| Formula | Case | Functional | Remark | Result |
|---|---|---|---|---|
| Ir growth on Ir(111) by thermal ALD with alternating Ir(EtCp)(chd) and NH₃ pulses | doses: 10 Pa for 2 s then 100 Pa for 10 s, with 5 s purges, chd: 1,3-cyclohexadiene | a mean-field microkinetic model on r2SCAN+rVV10//rev-vdW-DF2 (worse than guessing on published processes) | this model missed its lab check; the model has no sink for the precursor's carbon, so any that stays limits growth; no growth of Ir, with solid C favoured; that may be false, as this functional puts deposition too far uphill | net Ir growth per cycle (200 °C) 0.00 atoms/nm²; net Ir growth per cycle (300 °C) 0.00 atoms/nm² |
| thermal ALD of IrSi on Si-terminated IrSi(011) (b < a < c setting) using Ir(CH₂CHCH₂)₃ followed by SiH₃CH₃ | doses: 10 Pa for 2 s then 100 Pa for 10 s, with 5 s purges | a mean-field microkinetic model on RPBE//rev-vdW-DF2 (worse than guessing on published processes) | this model missed its lab check; growth from the precursor alone may be false; the model has no sink for the precursor's carbon, so any that stays limits growth; no growth of IrSi; that may be false, as this functional puts deposition too far uphill | net Ir growth per cycle (400 °C) 0.00 atoms/nm²; net Si growth per cycle (400 °C) 0.00 atoms/nm² |